Simulation summary

1. Hf₄C₂AsTe (112̄0) surface (P6̄m2), 3.4 Å thick: DFT (PBEsol) γ_surf 1.62 J m⁻²